DFT results

Q: What does TASK on r²SCAN+rVV10 geometries give for a shorted capacitor of tetragonal (P4mm) PbTiO3 (001) between TiN(001) electrodes (16 cation planes thick, ending in TiO2 below and PbO above, rock-salt TiN strained to fit the film, abrupt single-domain model) (remark: not checked against measurements; the electrode is strained by up to 8.1%; sensitive to the k-mesh; carriers spilled into the film in r2SCAN+rVV10, so barriers and fields reflect a pinned band edge, not the interface; such voltages were far off in lab checks, mostly with the wrong sign)?
A: The internal bias voltage at zero displacement field (top minus bottom electron barrier height) is 0.00 V.